monoclinic (P21/c) Hf0.5Zr0.5O2 with Na on 6.25% of the cation sites and compensating vacancies on 4.69% of the O sites, stress-free, one quasi-random Hf15Zr15Na2O61 cell; r2SCAN+rVV10; Na effective coordination number 5.2; average bond distance of Na to its bonded neighbors 2.263 Å; Hf effective coordination number 6.5; average bond distance of Hf to its bonded neighbors 2.118 Å; Zr effective coordination number 6.4; average bond distance of Zr to its bonded neighbors 2.129 Å